According to PBEsol, SnZnAsSb (R3m, rhombohedral) has an energy of formation of -0.05 eV per atom.

According to PBEsol, Heusler TiRu2Al (Fm-3m) has an energy of formation of -0.74 eV per atom.